Calculated properties

cubic ordered InSb0.75As0.25 (P-43m, cubic); r²SCAN+rVV10; density 5.66 g/cm³; E_hull (compound itself excluded from the hull) 15 meV/atom; atomisation energy per atom 2.98 eV atom⁻¹; total DOS at the Fermi energy 0.00 per eV per atom
orthorhombic Lu3O7Ta (C222_1, orthorhombic); r2SCAN meta-GGA; density 9.68 g/cm³; E_hull (compound itself excluded from the hull) 14 meV/atom; atomisation energy per atom 7.37 eV atom⁻¹
tetragonal CaGePd5 (P4/mmm, tetragonal); r2SCAN meta-GGA; density 9.11 g/cm³; E_hull (compound itself excluded from the hull) 32 meV/atom; atomisation energy per atom 4.32 eV atom⁻¹; total DOS at the Fermi energy 0.24 per eV per atom
trigonal Al2Cu4Ti3 (P-3m1, trigonal); r2SCAN meta-GGA; density 5.99 g/cm³; E_hull (compound itself excluded from the hull) 27 meV/atom; atomisation energy per atom 4.38 eV atom⁻¹; total DOS at the Fermi energy 0.32 per eV per atom
tetragonal EuLi2SiTe4 (I-42m, tetragonal); r2SCAN meta-GGA; density 4.93 g/cm³; E_hull (compound itself excluded from the hull) 14 meV/atom; atomisation energy per atom 3.36 eV atom⁻¹
monoclinic La2NiO6Ti (P2_1/m, monoclinic); r²SCAN+U; density 6.51 g/cm³; E_hull (compound itself excluded from the hull) 16 meV/atom
orthorhombic BiInMg2N4 (Pmn2_1, orthorhombic); r2SCAN meta-GGA; density 6.08 g/cm³; E_hull (compound itself excluded from the hull) 212 meV/atom; atomisation energy per atom 3.61 eV atom⁻¹
Sc4GeTe4 (P-3m1); r²SCAN+D4; density 5.23 g/cm³; total DOS at the Fermi energy 0.096 per eV per atom
Fe11O12 (P-1); r²SCAN+U; density 5.63 g/cm³; E_hull (compound itself excluded from the hull) 40 meV/atom
Sc4ZrN5 (I4/m); r2SCAN meta-GGA; density 4.93 g/cm³; E_hull (compound itself excluded from the hull) -1 meV/atom; atomisation energy per atom 6.75 eV atom⁻¹; total DOS at the Fermi energy 0.15 per eV per atom
cubic NPt2Zr4 (Fd-3m, cubic); r2SCAN meta-GGA; density 10.43 g/cm³; E_hull (compound itself excluded from the hull) 1 meV/atom; atomisation energy per atom 6.87 eV atom⁻¹; total DOS at the Fermi energy 0.20 per eV per atom
cubic CoNi3Si8 (Pm-3m, cubic); r2SCAN meta-GGA; density 4.98 g/cm³; E_hull (compound itself excluded from the hull) -18 meV/atom; atomisation energy per atom 5.07 eV atom⁻¹; total DOS at the Fermi energy 0.14 per eV per atom
monoclinic Sc4SiTe3 (P2/c, monoclinic); r²SCAN+rVV10; density 5.08 g/cm³; E_hull (compound itself excluded from the hull) 3 meV/atom; atomisation energy per atom 4.90 eV atom⁻¹; total DOS at the Fermi energy 0.45 per eV per atom
cubic Ba2MnO6Te (Fm-3m, cubic); r²SCAN+U; density 6.58 g/cm³; E_hull (compound itself excluded from the hull) -52 meV/atom
pyrochlore O7V2Y2; r²SCAN+U; density 5.20 g/cm³; E_hull (compound itself excluded from the hull) 40 meV/atom
rhombohedral Ba2CuPd (R3m, rhombohedral); r²SCAN+rVV10; density 5.11 g/cm³; E_hull (compound itself excluded from the hull) 14 meV/atom; atomisation energy per atom 3.55 eV atom⁻¹; total DOS at the Fermi energy 0.96 per eV per atom